Relaxed structures from a DFT study of Ru(acac)2(CO)2 adsorbed on Al-terminated RuAl(100) precovered with 1.9 CH3CH(CH2)CH3 per nm²

They can include metastable forms and reference structures, such as a clean host or a free molecule. Learned potentials proposed many of the starting structures, and made any amorphous part.

A slab (Al72C24H41O6Ru55), relaxed in rev-vdW-DF2 with the first 72 atoms held:
198
Lattice="12.6974 0 0 0 12.6974 0 0 0 30" pbc="T T F"
Al 0 0 6
Al 4.233 0 6
Al 8.465 0 6
Al 2.116 2.116 6
Al 6.349 2.116 6
Al 10.581 2.116 6
Al 0 4.233 6
Al 4.233 4.233 6
Al 8.465 4.233 6
Al 2.116 6.349 6
Al 6.349 6.349 6
Al 10.581 6.349 6
Al 0 8.465 6
Al 4.233 8.465 6
Al 8.465 8.465 6
Al 2.116 10.581 6
Al 6.349 10.581 6
Al 10.581 10.581 6
Ru 2.116 0 7.496
Ru 6.349 0 7.496
Ru 10.581 0 7.496
Ru 0 2.116 7.496
Ru 4.233 2.116 7.496
Ru 8.465 2.116 7.496
Ru 2.116 4.233 7.496
Ru 6.349 4.233 7.496
Ru 10.581 4.233 7.496
Ru 0 6.349 7.496
Ru 4.233 6.349 7.496
Ru 8.465 6.349 7.496
Ru 2.116 8.465 7.496
Ru 6.349 8.465 7.496
Ru 10.581 8.465 7.496
Ru 0 10.581 7.496
Ru 4.233 10.581 7.496
Ru 8.465 10.581 7.496
Al 0 0 8.993
Al 4.233 0 8.993
Al 8.465 0 8.993
Al 2.116 2.116 8.993
Al 6.349 2.116 8.993
Al 10.581 2.116 8.993
Al 0 4.233 8.993
Al 4.233 4.233 8.993
Al 8.465 4.233 8.993
Al 2.116 6.349 8.993
Al 6.349 6.349 8.993
Al 10.581 6.349 8.993
Al 0 8.465 8.993
Al 4.233 8.465 8.993
Al 8.465 8.465 8.993
Al 2.116 10.581 8.993
Al 6.349 10.581 8.993
Al 10.581 10.581 8.993
Ru 2.116 0 10.489
Ru 6.349 0 10.489
Ru 10.581 0 10.489
Ru 0 2.116 10.489
Ru 4.233 2.116 10.489
Ru 8.465 2.116 10.489
Ru 2.116 4.233 10.489
Ru 6.349 4.233 10.489
Ru 10.581 4.233 10.489
Ru 0 6.349 10.489
Ru 4.233 6.349 10.489
Ru 8.465 6.349 10.489
Ru 2.116 8.465 10.489
Ru 6.349 8.465 10.489
Ru 10.581 8.465 10.489
Ru 0 10.581 10.489
Ru 4.233 10.581 10.489
Ru 8.465 10.581 10.489
Al 8.461 0.004 11.943
Al 4.233 12.691 11.942
Al 2.123 2.118 11.954
Al 6.355 2.126 11.972
Al 10.573 2.12 11.951
Al 4.227 4.237 11.955
Al 8.469 4.234 11.959
Al 0 4.257 11.978
Al 6.346 6.339 11.981
Al 2.112 6.367 11.997
Al 10.599 6.357 11.977
Al 0.01 8.451 12.002
Al 4.217 8.462 11.964
Al 8.477 8.46 11.956
Al 2.104 10.565 11.98
Al 6.334 10.579 11.956
Al 10.597 10.575 11.96
Al 0.002 12.687 11.956
Ru 6.349 0.025 13.515
Ru 10.576 -0.001 13.495
Ru 4.27 2.117 13.497
Ru 8.438 2.118 13.518
Ru 12.692 2.141 13.495
Ru 6.359 4.234 13.533
Ru 10.614 4.234 13.508
Ru 2.075 4.255 13.522
Ru 4.24 6.349 13.514
Ru 8.443 6.35 13.513
Ru 6.351 8.434 13.517
Ru 10.62 8.48 13.539
Ru 4.195 10.572 13.526
Ru 8.464 10.578 13.489
Ru 2.115 12.669 13.513
Ru 0.04 6.345 13.611
Ru 2.088 8.474 13.584
Ru 0.014 10.559 13.562
Al 4.238 0.013 14.714
Al 8.46 0 14.742
Al 12.69 0.017 14.73
Al 2.136 2.116 14.707
Al 4.22 4.227 14.709
Al 6.346 10.578 14.712
Al 10.566 2.112 14.758
Al 8.495 4.236 14.751
Al 10.577 6.358 14.76
Al 4.225 8.454 14.757
Al 8.483 8.463 14.76
Al 10.546 10.61 14.809
Al 2.17 6.331 14.991
Al 2.093 10.598 15.02
Al 6.361 2.123 15.072
Al 12.691 4.205 15.08
Al 6.333 6.337 15.059
Al 0.03 8.457 15.067
O 2.35 6.34 16.82
O 10.527 10.611 16.858
H 4.514 10.99 16.912
H 4.011 0.017 16.953
H 11.102 2.298 16.974
O 1.91 10.764 16.982
H 8.001 0.042 17.066
H 0.835 1.575 17.099
C 6.303 2.253 17.098
C 12.337 4.091 17.078
C 6.492 6.337 17.087
H 7.989 7.923 17.062
C 11.558 10.044 17.119
H 2.512 3.71 17.182
H 11.551 4.857 17.201
H 5.684 8.959 17.152
H 5.996 3.302 17.273
H 4.189 4.308 17.259
H 7.04 5.402 17.324
H 5.464 1.645 17.494
H 8.41 2.513 17.504
C 4.04 11.762 17.532
H 5.495 6.221 17.555
Ru 0.349 9.188 17.551
C 11.813 2.795 17.701
H 0.478 4.46 17.696
C 3.211 4.314 17.78
C 7.204 7.516 17.763
C 2.73 5.73 17.889
C 11.963 7.764 17.927
C 2.65 11.363 17.918
C 0.218 1.78 17.992
C 7.543 1.996 17.969
C 7.89 0.511 18.065
C 6.236 8.66 18.062
O 11.194 6.929 18.184
H 12.507 0.818 18.342
H 4.664 11.966 18.41
O 2.091 8.532 18.484
H 6.759 9.549 18.452
H 8.826 0.332 18.616
H 7.081 12.65 18.57
H 0.894 2.168 18.774
H 10.148 3.728 18.766
H 3.369 3.845 18.76
H 8.681 6.308 18.826
H 5.488 8.339 18.807
C 10.994 3.054 18.969
C 7.95 7.103 19.036
C 2.773 6.358 19.139
C 2.27 11.69 19.201
H 7.183 3.66 19.34
H 10.599 2.119 19.401
C 7.358 2.573 19.38
C 2.483 7.712 19.38
H 8.493 7.95 19.486
O 0.156 10.657 19.545
H 11.629 3.542 19.728
H 7.232 6.718 19.78
H 3.024 12.249 19.759
H 6.478 2.111 19.861
C 1.061 11.424 19.925
H 8.232 2.39 20.025
H 3.124 5.762 19.98
H 3.31 9.175 20.701
C 2.673 8.28 20.764
H 0.754 0.51 21.092
H 1.694 8.61 21.149
C 0.905 12.128 21.259
H 3.115 7.559 21.462
H 0.037 11.725 21.793
H 1.81 12.019 21.875

A slab (Al72C24H41O6Ru55), relaxed in rev-vdW-DF2 with the first 72 atoms held:
198
Lattice="12.6974 0 0 0 12.6974 0 0 0 30" pbc="T T F"
Al 0 0 6
Al 4.233 0 6
Al 8.465 0 6
Al 2.116 2.116 6
Al 6.349 2.116 6
Al 10.581 2.116 6
Al 0 4.233 6
Al 4.233 4.233 6
Al 8.465 4.233 6
Al 2.116 6.349 6
Al 6.349 6.349 6
Al 10.581 6.349 6
Al 0 8.465 6
Al 4.233 8.465 6
Al 8.465 8.465 6
Al 2.116 10.581 6
Al 6.349 10.581 6
Al 10.581 10.581 6
Ru 2.116 0 7.496
Ru 6.349 0 7.496
Ru 10.581 0 7.496
Ru 0 2.116 7.496
Ru 4.233 2.116 7.496
Ru 8.465 2.116 7.496
Ru 2.116 4.233 7.496
Ru 6.349 4.233 7.496
Ru 10.581 4.233 7.496
Ru 0 6.349 7.496
Ru 4.233 6.349 7.496
Ru 8.465 6.349 7.496
Ru 2.116 8.465 7.496
Ru 6.349 8.465 7.496
Ru 10.581 8.465 7.496
Ru 0 10.581 7.496
Ru 4.233 10.581 7.496
Ru 8.465 10.581 7.496
Al 0 0 8.993
Al 4.233 0 8.993
Al 8.465 0 8.993
Al 2.116 2.116 8.993
Al 6.349 2.116 8.993
Al 10.581 2.116 8.993
Al 0 4.233 8.993
Al 4.233 4.233 8.993
Al 8.465 4.233 8.993
Al 2.116 6.349 8.993
Al 6.349 6.349 8.993
Al 10.581 6.349 8.993
Al 0 8.465 8.993
Al 4.233 8.465 8.993
Al 8.465 8.465 8.993
Al 2.116 10.581 8.993
Al 6.349 10.581 8.993
Al 10.581 10.581 8.993
Ru 2.116 0 10.489
Ru 6.349 0 10.489
Ru 10.581 0 10.489
Ru 0 2.116 10.489
Ru 4.233 2.116 10.489
Ru 8.465 2.116 10.489
Ru 2.116 4.233 10.489
Ru 6.349 4.233 10.489
Ru 10.581 4.233 10.489
Ru 0 6.349 10.489
Ru 4.233 6.349 10.489
Ru 8.465 6.349 10.489
Ru 2.116 8.465 10.489
Ru 6.349 8.465 10.489
Ru 10.581 8.465 10.489
Ru 0 10.581 10.489
Ru 4.233 10.581 10.489
Ru 8.465 10.581 10.489
Al 4.225 0.001 11.95
Al 0.003 0.007 11.977
Al 2.116 2.123 11.974
Al 6.354 2.117 11.965
Al 10.581 2.112 11.959
Al 0.008 4.235 11.988
Al 4.222 4.229 11.953
Al 8.466 4.235 11.957
Al 6.348 6.338 11.956
Al 2.113 6.352 11.976
Al 10.604 6.358 11.962
Al 4.222 8.467 11.958
Al 8.47 8.465 11.97
Al 12.695 8.464 11.999
Al 2.105 10.567 11.977
Al 6.345 10.587 11.954
Al 10.587 10.577 11.962
Al 8.467 12.693 11.956
Ru 6.346 0.027 13.514
Ru 4.269 2.114 13.511
Ru 8.436 2.119 13.526
Ru 6.358 4.198 13.53
Ru 10.608 4.232 13.485
Ru 4.22 6.348 13.494
Ru 8.467 6.372 13.501
Ru 6.369 8.461 13.509
Ru 10.575 8.48 13.522
Ru 8.463 10.549 13.514
Ru 0 10.588 13.535
Ru 4.21 10.584 13.506
Ru 2.091 12.68 13.52
Ru 10.603 12.688 13.501
Ru 12.694 2.124 13.56
Ru 2.078 4.257 13.554
Ru 0.049 6.349 13.567
Ru 2.088 8.454 13.56
Al 4.218 0.008 14.739
Al 4.224 4.226 14.712
Al 8.498 4.259 14.748
Al 10.601 6.365 14.729
Al 4.24 8.465 14.736
Al 6.34 10.594 14.732
Al 8.484 12.675 14.727
Al 2.141 2.111 14.75
Al 10.555 2.111 14.755
Al 6.34 6.329 14.752
Al 10.551 10.593 14.819
Al 12.696 0.001 14.946
Al 2.102 10.57 14.912
Al 2.17 6.352 14.994
Al 8.46 8.454 15.038
Al 12.678 8.463 14.98
Al 6.366 2.094 15.091
Al 12.679 4.24 15.072
O 2.447 6.461 16.832
H 6.739 6.809 16.814
O 1.902 10.621 16.768
O 12.463 12.672 16.774
O 10.625 10.448 16.854
C 12.27 4.543 17.034
H 11.295 5.075 16.967
H 7.549 12.339 17.026
C 6.392 2.177 17.126
H 3.095 3.883 17.055
H 4.635 4.8 17.131
C 8.4 8.216 17.06
C 11.669 9.893 17.091
H 4.418 11.491 17.227
H 6.287 3.258 17.349
H 9.342 7.697 17.318
H 5.823 9.083 17.319
H 8.527 1.963 17.407
H 5.466 1.708 17.524
H 11.636 2.535 17.523
H 0.266 5.295 17.454
Ru 0.487 9.07 17.514
C 7.215 7.441 17.634
H 8.46 9.204 17.551
H 1.407 2.539 17.734
C 3.687 4.582 17.67
C 2.338 11.459 17.734
C 7.595 1.651 17.929
C 2.958 5.874 17.861
C 7.603 0.123 18.021
C 12.111 3.398 18.04
C 0.12 12.561 18.002
C 6.11 8.376 18.117
C 3.772 11.333 18.113
H 8.348 5.71 18.317
C 12.115 7.82 18.332
H 5.208 7.826 18.429
C 1.455 12.268 18.405
C 0.786 2.955 18.546
H 3.976 10.306 18.455
H 8.504 12.438 18.528
H 3.957 4.092 18.614
O 2.182 8.612 18.606
H 6.719 12.465 18.58
H 10.996 0.782 18.698
C 7.609 6.427 18.71
H 10.221 4.102 18.88
O 11.404 7.121 18.927
H 4.056 12.058 18.888
C 11.747 0.052 19.032
H 1.314 3.823 18.974
H 6.47 8.973 18.973
H 6.736 5.859 19.076
C 2.94 6.435 19.147
C 11.217 3.782 19.224
H 11.231 11.782 19.172
H 0.712 2.196 19.338
C 7.643 2.244 19.343
H 7.697 3.343 19.311
H 1.78 12.674 19.367
C 2.576 7.75 19.468
H 8.075 6.941 19.567
H 11.658 4.624 19.781
H 8.513 1.879 19.913
H 6.731 1.968 19.9
H 11.081 2.942 19.926
H 12.161 0.345 20.006
H 3.35 5.824 19.951
C 2.726 8.25 20.88
H 3.428 9.098 20.894
H 1.754 8.634 21.23
H 3.082 7.475 21.569

A slab (Al72C24H41O6Ru55), relaxed in rev-vdW-DF2 with the first 72 atoms held:
198
Lattice="12.6974 0 0 0 12.6974 0 0 0 30" pbc="T T F"
Al 0 0 6
Al 4.233 0 6
Al 8.465 0 6
Al 2.116 2.116 6
Al 6.349 2.116 6
Al 10.581 2.116 6
Al 0 4.233 6
Al 4.233 4.233 6
Al 8.465 4.233 6
Al 2.116 6.349 6
Al 6.349 6.349 6
Al 10.581 6.349 6
Al 0 8.465 6
Al 4.233 8.465 6
Al 8.465 8.465 6
Al 2.116 10.581 6
Al 6.349 10.581 6
Al 10.581 10.581 6
Ru 2.116 0 7.496
Ru 6.349 0 7.496
Ru 10.581 0 7.496
Ru 0 2.116 7.496
Ru 4.233 2.116 7.496
Ru 8.465 2.116 7.496
Ru 2.116 4.233 7.496
Ru 6.349 4.233 7.496
Ru 10.581 4.233 7.496
Ru 0 6.349 7.496
Ru 4.233 6.349 7.496
Ru 8.465 6.349 7.496
Ru 2.116 8.465 7.496
Ru 6.349 8.465 7.496
Ru 10.581 8.465 7.496
Ru 0 10.581 7.496
Ru 4.233 10.581 7.496
Ru 8.465 10.581 7.496
Al 0 0 8.993
Al 4.233 0 8.993
Al 8.465 0 8.993
Al 2.116 2.116 8.993
Al 6.349 2.116 8.993
Al 10.581 2.116 8.993
Al 0 4.233 8.993
Al 4.233 4.233 8.993
Al 8.465 4.233 8.993
Al 2.116 6.349 8.993
Al 6.349 6.349 8.993
Al 10.581 6.349 8.993
Al 0 8.465 8.993
Al 4.233 8.465 8.993
Al 8.465 8.465 8.993
Al 2.116 10.581 8.993
Al 6.349 10.581 8.993
Al 10.581 10.581 8.993
Ru 2.116 0 10.489
Ru 6.349 0 10.489
Ru 10.581 0 10.489
Ru 0 2.116 10.489
Ru 4.233 2.116 10.489
Ru 8.465 2.116 10.489
Ru 2.116 4.233 10.489
Ru 6.349 4.233 10.489
Ru 10.581 4.233 10.489
Ru 0 6.349 10.489
Ru 4.233 6.349 10.489
Ru 8.465 6.349 10.489
Ru 2.116 8.465 10.489
Ru 6.349 8.465 10.489
Ru 10.581 8.465 10.489
Ru 0 10.581 10.489
Ru 4.233 10.581 10.489
Ru 8.465 10.581 10.489
Al 10.581 2.119 11.946
Al 6.338 10.576 11.948
Al 4.231 12.693 11.948
Al 8.463 0.005 11.958
Al 2.115 2.115 11.956
Al 6.35 2.128 11.951
Al 4.218 4.237 11.952
Al 8.472 4.233 11.959
Al 0.002 4.257 11.982
Al 6.354 6.346 11.972
Al 2.116 6.356 12
Al 10.602 6.351 11.983
Al 0.008 8.451 11.998
Al 4.211 8.461 11.96
Al 8.474 8.466 11.954
Al 2.102 10.564 11.984
Al 10.598 10.579 11.964
Al 12.692 12.685 11.967
Ru 6.37 0.006 13.511
Ru 0.002 2.136 13.484
Ru 4.23 2.112 13.482
Ru 8.459 2.097 13.496
Ru 10.619 4.249 13.52
Ru 6.353 4.27 13.528
Ru 4.251 6.343 13.516
Ru 8.462 6.344 13.524
Ru 6.35 8.437 13.5
Ru 10.609 8.462 13.513
Ru 4.203 10.583 13.507
Ru 8.459 10.619 13.492
Ru 2.115 12.663 13.541
Ru 10.541 12.693 13.52
Ru 2.07 4.249 13.552
Ru 0.041 6.336 13.619
Ru 2.078 8.458 13.586
Ru 0.015 10.561 13.57
Al 4.259 0.01 14.743
Al 12.666 0.011 14.736
Al 10.576 2.123 14.721
Al 4.217 4.222 14.712
Al 8.492 4.214 14.74
Al 4.229 8.455 14.729
Al 8.482 8.486 14.715
Al 6.347 10.564 14.712
Al 2.109 2.105 14.751
Al 6.343 2.144 14.755
Al 10.582 6.348 14.846
Al 10.542 10.595 14.791
Al 2.183 6.333 14.996
Al 12.681 8.481 15.018
Al 2.124 10.56 15.009
Al 8.442 0.033 15.051
Al 12.682 4.184 15.113
Al 6.368 6.38 15.069
H 6.756 1.765 16.763
O 2.438 6.359 16.822
H 11.609 1.424 16.888
O 10.823 6.48 16.938
H 8.464 7.424 16.945
O 10.121 10.463 16.87
O 2.098 10.637 16.86
H 4.584 4.687 17.02
H 4.792 10.814 16.988
C 8.207 0.147 17.08
C 6.534 6.425 17.106
H 1.307 2.296 17.213
H 3.057 3.757 17.191
C 12.606 3.975 17.154
C 11 9.743 17.238
C 11.572 7.342 17.303
H 6.738 9.191 17.342
H 8.946 2.788 17.428
H 6.67 5.366 17.404
H 7.76 11.877 17.377
H 11.553 4.109 17.467
H 9.203 0.17 17.558
C 7.357 1.302 17.615
H 0.44 4.853 17.568
H 5.578 6.739 17.57
H 4.298 9.213 17.562
C 3.706 4.507 17.675
C 7.675 7.259 17.723
C 0.447 2.694 17.815
Ru 12.446 8.842 17.761
C 4.275 10.291 17.812
C 12.09 1.588 17.87
C 2.955 5.792 17.856
C 2.847 10.711 17.913
H 5.613 0.119 18.166
H 12.508 0.619 18.186
C 8.2 2.448 18.167
C 7.206 8.641 18.174
H 7.579 3.313 18.451
C 6.285 0.866 18.615
H 11.287 1.866 18.574
H 4.087 4.098 18.62
H 8.778 5.567 18.562
O 1.49 8.179 18.603
H 8.042 9.251 18.553
H 4.823 10.441 18.749
C 8.365 6.535 18.884
O 0.049 10.693 18.865
H 5.671 1.719 18.951
H 6.457 8.543 18.978
H 8.753 2.114 19.061
C 2.825 6.32 19.148
C 0.971 2.923 19.24
C 2.365 11.141 19.152
H 1.718 3.725 19.279
H 9.191 7.133 19.303
H 6.756 0.407 19.501
C 2.051 7.445 19.481
C 1.013 11.19 19.535
H 1.422 2.006 19.656
H 7.635 6.343 19.689
H 0.137 3.223 19.897
H 3.111 11.379 19.912
H 3.304 5.776 19.96
H 12.551 12.564 20.692
C 1.868 7.838 20.924
C 0.637 11.809 20.858
H 0.79 7.873 21.149
H 2.261 8.857 21.071
H 1.49 12.279 21.364
H 0.201 11.037 21.513
H 2.365 7.15 21.618

A slab (Al72C24H41O6Ru55), relaxed in rev-vdW-DF2 with the first 72 atoms held:
198
Lattice="12.6974 0 0 0 12.6974 0 0 0 30" pbc="T T F"
Al 0 0 6
Al 4.233 0 6
Al 8.465 0 6
Al 2.116 2.116 6
Al 6.349 2.116 6
Al 10.581 2.116 6
Al 0 4.233 6
Al 4.233 4.233 6
Al 8.465 4.233 6
Al 2.116 6.349 6
Al 6.349 6.349 6
Al 10.581 6.349 6
Al 0 8.465 6
Al 4.233 8.465 6
Al 8.465 8.465 6
Al 2.116 10.581 6
Al 6.349 10.581 6
Al 10.581 10.581 6
Ru 2.116 0 7.496
Ru 6.349 0 7.496
Ru 10.581 0 7.496
Ru 0 2.116 7.496
Ru 4.233 2.116 7.496
Ru 8.465 2.116 7.496
Ru 2.116 4.233 7.496
Ru 6.349 4.233 7.496
Ru 10.581 4.233 7.496
Ru 0 6.349 7.496
Ru 4.233 6.349 7.496
Ru 8.465 6.349 7.496
Ru 2.116 8.465 7.496
Ru 6.349 8.465 7.496
Ru 10.581 8.465 7.496
Ru 0 10.581 7.496
Ru 4.233 10.581 7.496
Ru 8.465 10.581 7.496
Al 0 0 8.993
Al 4.233 0 8.993
Al 8.465 0 8.993
Al 2.116 2.116 8.993
Al 6.349 2.116 8.993
Al 10.581 2.116 8.993
Al 0 4.233 8.993
Al 4.233 4.233 8.993
Al 8.465 4.233 8.993
Al 2.116 6.349 8.993
Al 6.349 6.349 8.993
Al 10.581 6.349 8.993
Al 0 8.465 8.993
Al 4.233 8.465 8.993
Al 8.465 8.465 8.993
Al 2.116 10.581 8.993
Al 6.349 10.581 8.993
Al 10.581 10.581 8.993
Ru 2.116 0 10.489
Ru 6.349 0 10.489
Ru 10.581 0 10.489
Ru 0 2.116 10.489
Ru 4.233 2.116 10.489
Ru 8.465 2.116 10.489
Ru 2.116 4.233 10.489
Ru 6.349 4.233 10.489
Ru 10.581 4.233 10.489
Ru 0 6.349 10.489
Ru 4.233 6.349 10.489
Ru 8.465 6.349 10.489
Ru 2.116 8.465 10.489
Ru 6.349 8.465 10.489
Ru 10.581 8.465 10.489
Ru 0 10.581 10.489
Ru 4.233 10.581 10.489
Ru 8.465 10.581 10.489
Al 0.003 0.007 11.977
Al 2.115 2.123 11.973
Al 6.354 2.116 11.965
Al 10.583 2.112 11.957
Al 0.008 4.235 11.988
Al 4.221 4.23 11.951
Al 8.466 4.236 11.955
Al 6.349 6.34 11.957
Al 2.112 6.351 11.975
Al 10.603 6.358 11.962
Al 4.223 8.468 11.959
Al 8.469 8.464 11.971
Al 12.694 8.463 11.998
Al 2.106 10.567 11.977
Al 6.345 10.589 11.957
Al 10.585 10.578 11.962
Al 4.226 12.696 11.951
Al 8.466 12.692 11.958
Ru 6.345 0.029 13.527
Ru 4.266 2.114 13.5
Ru 8.44 2.119 13.516
Ru 6.356 4.2 13.531
Ru 10.608 4.234 13.484
Ru 4.219 6.349 13.492
Ru 8.466 6.37 13.503
Ru 6.369 8.465 13.513
Ru 10.574 8.481 13.521
Ru 8.461 10.547 13.517
Ru -0.001 10.588 13.533
Ru 4.212 10.584 13.508
Ru 2.09 12.679 13.522
Ru 10.604 12.69 13.505
Ru 12.696 2.123 13.559
Ru 2.078 4.258 13.556
Ru 0.048 6.348 13.568
Ru 2.088 8.45 13.555
Al 4.212 0.01 14.742
Al 2.143 2.111 14.749
Al 10.559 2.114 14.75
Al 4.224 4.227 14.709
Al 8.497 4.253 14.742
Al 10.6 6.367 14.729
Al 4.24 8.464 14.74
Al 6.34 10.595 14.746
Al 8.482 12.675 14.729
Al 6.337 6.331 14.752
Al 10.552 10.595 14.817
Al 2.1 10.56 14.904
Al 0.002 0 14.952
Al 2.17 6.354 14.996
Al 8.465 8.441 15.038
Al 12.674 8.462 14.975
Al 6.375 2.108 15.081
Al 12.679 4.237 15.074
O 2.435 6.463 16.837
H 6.677 6.866 16.775
O 1.898 10.569 16.759
O 12.512 12.661 16.79
O 10.618 10.462 16.853
H 3.118 3.892 17.042
C 12.269 4.525 17.039
H 11.291 5.05 16.976
H 8.72 0.788 17.058
C 6.268 2.162 17.108
C 8.289 8.329 17.065
C 11.656 9.893 17.087
H 4.646 4.825 17.155
H 4.451 11.341 17.232
H 5.189 2.322 17.308
H 8 9.343 17.402
H 6.356 0.044 17.537
H 11.653 2.507 17.517
H 6.77 3.087 17.463
H 0.261 5.278 17.463
H 8.728 5.636 17.514
H 9.29 8.149 17.492
Ru 0.462 9.051 17.514
C 7.313 7.29 17.623
H 1.425 2.536 17.721
C 3.69 4.593 17.674
C 2.373 11.38 17.73
C 2.936 5.87 17.867
C 6.732 0.988 17.984
C 12.122 3.372 18.038
C 0.188 12.541 18.011
C 8.256 0.885 18.059
H 5.726 8.702 18.091
C 3.796 11.174 18.109
C 8.019 6.082 18.233
C 12.072 7.806 18.316
H 3.945 10.123 18.403
C 1.526 12.226 18.399
H 8.683 1.8 18.507
C 0.801 2.938 18.539
H 7.303 5.3 18.537
H 3.947 4.097 18.618
C 6.289 7.893 18.584
O 2.128 8.587 18.641
H 8.58 0.018 18.657
H 11.097 0.784 18.761
H 10.221 4.042 18.887
H 5.565 7.143 18.942
O 11.355 7.105 18.901
H 4.109 11.845 18.918
H 1.322 3.808 18.972
C 11.836 0.03 19.061
H 8.604 6.385 19.116
C 11.225 3.742 19.226
C 2.882 6.406 19.163
H 11.299 11.769 19.18
H 0.738 2.172 19.325
C 6.167 1.091 19.408
H 5.068 1.176 19.392
H 1.867 12.624 19.359
C 2.508 7.714 19.498
H 6.803 8.327 19.458
H 11.652 4.594 19.778
H 6.559 1.993 19.907
H 11.111 2.902 19.932
H 6.438 0.218 20.026
H 12.272 0.283 20.037
H 3.281 5.784 19.964
C 2.627 8.193 20.92
H 3.319 9.049 20.959
H 1.645 8.559 21.259
H 2.981 7.411 21.603

A slab (Al72C24H41O6Ru55), relaxed in rev-vdW-DF2 with the first 72 atoms held:
198
Lattice="12.6974 0 0 0 12.6974 0 0 0 30" pbc="T T F"
Al 0 0 6
Al 4.233 0 6
Al 8.465 0 6
Al 2.116 2.116 6
Al 6.349 2.116 6
Al 10.581 2.116 6
Al 0 4.233 6
Al 4.233 4.233 6
Al 8.465 4.233 6
Al 2.116 6.349 6
Al 6.349 6.349 6
Al 10.581 6.349 6
Al 0 8.465 6
Al 4.233 8.465 6
Al 8.465 8.465 6
Al 2.116 10.581 6
Al 6.349 10.581 6
Al 10.581 10.581 6
Ru 2.116 0 7.496
Ru 6.349 0 7.496
Ru 10.581 0 7.496
Ru 0 2.116 7.496
Ru 4.233 2.116 7.496
Ru 8.465 2.116 7.496
Ru 2.116 4.233 7.496
Ru 6.349 4.233 7.496
Ru 10.581 4.233 7.496
Ru 0 6.349 7.496
Ru 4.233 6.349 7.496
Ru 8.465 6.349 7.496
Ru 2.116 8.465 7.496
Ru 6.349 8.465 7.496
Ru 10.581 8.465 7.496
Ru 0 10.581 7.496
Ru 4.233 10.581 7.496
Ru 8.465 10.581 7.496
Al 0 0 8.993
Al 4.233 0 8.993
Al 8.465 0 8.993
Al 2.116 2.116 8.993
Al 6.349 2.116 8.993
Al 10.581 2.116 8.993
Al 0 4.233 8.993
Al 4.233 4.233 8.993
Al 8.465 4.233 8.993
Al 2.116 6.349 8.993
Al 6.349 6.349 8.993
Al 10.581 6.349 8.993
Al 0 8.465 8.993
Al 4.233 8.465 8.993
Al 8.465 8.465 8.993
Al 2.116 10.581 8.993
Al 6.349 10.581 8.993
Al 10.581 10.581 8.993
Ru 2.116 0 10.489
Ru 6.349 0 10.489
Ru 10.581 0 10.489
Ru 0 2.116 10.489
Ru 4.233 2.116 10.489
Ru 8.465 2.116 10.489
Ru 2.116 4.233 10.489
Ru 6.349 4.233 10.489
Ru 10.581 4.233 10.489
Ru 0 6.349 10.489
Ru 4.233 6.349 10.489
Ru 8.465 6.349 10.489
Ru 2.116 8.465 10.489
Ru 6.349 8.465 10.489
Ru 10.581 8.465 10.489
Ru 0 10.581 10.489
Ru 4.233 10.581 10.489
Ru 8.465 10.581 10.489
Al 4.248 8.442 11.949
Al 0 0.003 11.986
Al 4.23 0.02 11.959
Al 2.108 2.106 11.982
Al 6.351 2.123 11.967
Al 10.589 2.112 11.994
Al 4.235 4.228 11.955
Al 8.472 4.239 11.957
Al 12.692 4.22 11.959
Al 2.114 6.346 11.956
Al 10.565 6.346 11.989
Al 6.355 6.358 11.986
Al 8.462 8.464 11.969
Al 12.693 8.474 11.961
Al 2.082 10.588 11.955
Al 6.364 10.569 11.975
Al 10.575 10.592 11.982
Al 8.49 12.695 11.97
Ru 4.206 10.573 13.392
Ru 6.343 0.004 13.486
Ru 4.232 2.082 13.539
Ru 8.487 2.12 13.513
Ru 2.114 4.217 13.485
Ru 6.353 4.25 13.489
Ru 10.583 4.235 13.515
Ru 4.25 6.37 13.521
Ru 12.669 6.352 13.513
Ru 10.58 8.441 13.524
Ru 2.138 8.478 13.481
Ru 6.332 8.452 13.546
Ru 0.016 10.607 13.538
Ru 8.433 10.586 13.535
Ru 2.127 12.684 13.525
Ru 10.625 0.037 13.592
Ru 12.684 2.082 13.557
Ru 8.454 6.351 13.55
Al 0.002 4.219 14.743
Al 4.231 4.229 14.716
Al 2.113 6.351 14.729
Al 8.456 0.01 14.769
Al 6.366 2.136 14.816
Al 8.464 4.233 14.757
Al 0.02 8.48 14.758
Al 8.444 8.468 14.773
Al 10.58 10.58 14.752
Al 2.113 2.106 14.898
Al 4.243 8.518 14.858
Al 2.14 10.58 14.915
Al 6.258 10.591 14.921
Al 4.249 12.618 14.885
Al 0.075 12.694 15.02
Al 10.583 2.143 15.095
Al 6.331 6.33 15.072
Al 10.568 6.342 15.063
O 4.456 12.067 16.604
O 2.282 2.017 16.699
O 2.297 10.212 16.678
C 5.345 10.93 16.8
O 0.336 12.649 16.821
H 5.27 5.023 16.948
O 6.196 2.385 17.008
C 5.849 5.973 17.022
H 12.338 7.87 17.042
H 8.546 1.185 17.086
C 10.412 2.299 17.11
C 10.808 6.326 17.081
H 9.995 8.944 17.107
C 3.248 9.432 17.197
C 4.606 9.698 17.176
H 10.169 3.364 17.293
H 11.39 5.403 17.281
H 5.092 6.723 17.321
H 2.014 7.662 17.335
C 5.206 1.933 17.495
H 6.981 12.157 17.531
H 10.463 12.257 17.452
H 11.403 2.141 17.581
H 9.839 6.167 17.589
C 11.527 7.511 17.739
H 7.844 7.717 17.675
H 5.222 8.948 17.683
C 9.364 1.418 17.814
H 7.706 5.187 17.798
C 6.402 11.273 17.844
Ru 3.709 1.04 17.996
C 2.023 2.217 18.034
C 2.712 8.249 17.959
C 10.605 8.704 17.995
H 7.109 10.437 17.977
C 0.791 12.647 18.029
H 2.598 4.283 18.107
H 0.831 3.992 18.198
C 6.865 5.821 18.156
H 0.711 10.534 18.237
C 9.954 0.086 18.275
H 3.502 7.591 18.342
H 11.175 9.604 18.264
C 1.822 3.618 18.516
C 7.433 7.183 18.549
C 1.461 1.023 18.654
H 8.239 3.077 18.683
H 9.182 12.117 18.693
H 9.911 8.484 18.82
H 2.125 8.622 18.814
H 5.947 11.495 18.828
H 0.303 6.349 18.867
C 0.507 11.421 18.851
C 8.703 2.131 18.997
C 12.226 7.112 19.044
H 6.64 7.814 18.985
H 10.699 0.278 19.064
H 5.852 4.147 19.145
H 12.142 11.409 19.134
H 8.232 7.089 19.299
C 6.257 5.141 19.389
H 7.926 1.508 19.473
H 0.002 7.975 19.54
H 1.862 3.657 19.613
C 4.395 0.736 19.689
H 1.461 1.001 19.747
H 11.487 6.684 19.741
H 9.463 2.368 19.761
H 5.428 5.751 19.786
H 1.117 11.389 19.762
H 6.999 5.016 20.195
O 4.786 0.61 20.776
